Computed values

Task: estimate the DD-PBE0 on HSE06 geometries result for tantalum at an interstitial site in Si (charge +1, spin 1, about C3v symmetry, nucleus: Si with 4 Si at 2.33 to 2.46 Å and 1 Ta at 2.44 Å, 2.44 Å from the atom with the most spin) (remark: the ground state is unsure; sensitive to the k-mesh).
Answer: ∫(ρ↑ − ρ↓) dV over the atom's Voronoi cell 0.044 electrons